First-principles data

DFT-LDA gives the silver zinc indium sulfide AgZn₂InS₄ (space group I-42m) a rigidity modulus of 26 GPa and a Young modulus of 70 GPa.
r²SCAN predicts that Sc₃Ir intermetallic (space group Pnma) has a rigidity modulus of 32 GPa and a Young modulus of 86 GPa.
r²SCAN predicts that HoRh2Ge2 (space group I4/mmm) has a rigidity modulus of 71 GPa and a Young modulus of 183 GPa.
r²SCAN predicts that GdBrF₂ (space group R-3m) has a rigidity modulus of 14 GPa and a Young modulus of 37 GPa.